| compound | case | functional | remark | shortest C–H bond length [Å] | length of the longest carbon–hydrogen bond [Å] | interatomic distance between bonded C atoms [Å] | perpendicular height above the outermost heavy atom of the adsorbate-free substrate [Å] |
|---|---|---|---|---|---|---|---|
| amorphous SiO<sub>2</sub> surface at a coverage of 4.1 OH per nm² | C atom (bonded to 3 H and C; one of 3 alike) of intact adsorbed AlEt3, surface coverage 0.69 nm⁻² | r²SCAN+rVV10 | one small patch, and a learned potential made the glass; the surface is metastable, as it has a lower form; at best metastable, as a reacted form is lower | 1.09 | 1.10 | 1.53 | 1.2 |